First-principles data

Hf3Ta3FeGa2 (P-62m, #189) | r2SCAN | quadrupole coupling size (Ta) 766 MHz | highest NQR line (Ta) 154 MHz | field gradient Vzz (Fe) 8.71 ×10²¹ V/m² | field gradient's asymmetry (Fe) 0.00 | field gradient Vzz (Ga) 9.17 ×10²¹ V/m² | field gradient's asymmetry (Ga) 0.01